Simulation summary

Si diffusion along the Σ3 (111)[1-10] symmetric tilt grain boundary in fcc Al / PBEsol (remark: the same calculation in r2SCAN missed its lab check) / energy of the substitutional Si above the most stable state of Si there 0.00 eV / energy of the pair of substitutional Si and a vacancy on Al sites above the most stable state of Si there 0.66 eV / energy of the Si interstitial or interstitialcy above the most stable state of Si there 1.98 eV
Si diffusion along the coincidence-site-lattice interface between Ru(0001) and N-terminated TiN(111), near-coincidence 16:13 cell, rotated through 13.9°, TiN layer under 0.3% and 0.3% in-plane strain / RPBE (remark: the same calculation in r2SCAN missed its lab check; an idealized interface) / energy of the substitutional Si above the most stable state of Si there 0.00 eV / energy of the pair of substitutional Si and a vacancy on Ru sites above the most stable state of Si there 0.65 eV